Simulation summary

compound; symmetry; functional; calculated energy band gap [eV]
Sr₂AuSb; Fm-3m; HSE06; 0.8
LuSc₃S₆; C2/m; HSE06; 1.9